Calculated properties

When the rubidium lithium yttrium chloride RbLi2YCl6 (R-3, No. 148) is calculated with GGA-PBEsol (remark: doubtful), the electron band mass is 2.00 m₀.
We ran GGA-PBEsol on NaCuCdS$_{2}$ (P3m1) (at 6 GPa) and found that its electron band mass is 0.15 m₀.
When Sr$_{2}$ScNbO$_{6}$ (Fm$\bar{3}$m) is calculated with LAK, the electron band mass is 0.67 m₀.
We ran r²SCAN+D3(BJ) on C$_{6}$H$_{10}$S$_{2}$ (P2$_{1}$/c) (+1.5% biaxial strain in the (001) plane, other dimensions held) (remark: doubtful) and found that its electron band mass is 0.88 m₀.
When CdP2 (Pna21) (at 4 GPa) is calculated with GGA-PBEsol, the electron band mass is 0.48 m₀.
We ran r²SCAN on FrCu$_{3}$S$_{2}$ (P$\bar{3}$m1) and found that its electron band mass is 0.45 m₀.
We ran r²SCAN on Al$_{4}$BP$_{5}$ (R3m) and found that its electron band mass is 0.21 m₀.
We ran GGA-PBEsol on ordered Cd$_{0.8}$Zn$_{0.2}$S (R3m) (+0.8% biaxial strain in the (0001) plane) and found that its electron band mass is 0.12 m₀.
When CsAlS$_{2}$ (C2/c) is calculated with r²SCAN, the electron band mass is 0.34 m₀.
We ran LDA on CaAl2S4 (I422) (+0.8% uniaxial strain along [100]) and found that its electron band mass is 0.48 m₀.
We ran HISS on ordered In$_{0.5}$Al$_{0.5}$N (P$\bar{3}$m1) and found that its electron band mass is 0.27 m₀.
We ran r²SCAN on SrCa$_{2}$Al$_{4}$O$_{9}$ (R32) and found that its electron band mass is 0.75 m₀.